TaMn in Pm-3m
functional: DFT (r2SCAN)
absorption cross section per particle volume (C$_{abs}$/V) for a small sphere immersed in water, 400 to 700 nm: 6.6 μm²/μm³
absorption cross section per particle volume (C$_{abs}$/V) for a small sphere immersed in water, 700 to 1350 nm: 1.8 μm²/μm³

Ba$_{2}$In$_{4}$Ga$_{3}$Sn in P-4m2
functional: DFT (r2SCAN)
absorption cross section per particle volume (C$_{abs}$/V) for a small sphere immersed in water, 400 to 700 nm: 12 μm²/μm³
absorption cross section per particle volume (C$_{abs}$/V) for a small sphere immersed in water, 700 to 1350 nm: 4.4 μm²/μm³

TiTeSe in C2/m
functional: r²SCAN+rVV10
absorption cross section per particle volume (C$_{abs}$/V) for a small sphere immersed in water, 400 to 700 nm: 15 μm²/μm³
absorption cross section per particle volume (C$_{abs}$/V) for a small sphere immersed in water, 700 to 1350 nm: 5.9 μm²/μm³

Mg$_{6}$Ir$_{2}$Pt in P-3m1
functional: DFT (r2SCAN)
absorption cross section per particle volume (C$_{abs}$/V) for a small sphere immersed in water, 400 to 700 nm: 18 μm²/μm³
absorption cross section per particle volume (C$_{abs}$/V) for a small sphere immersed in water, 700 to 1350 nm: 5.3 μm²/μm³